First-principles data

[r2SCAN] (101̄0) CaAuAl surface [#189], 12.3 Å film: electronic density of states near the Fermi level (within about 0.2 eV) = 0.499 states/eV per atom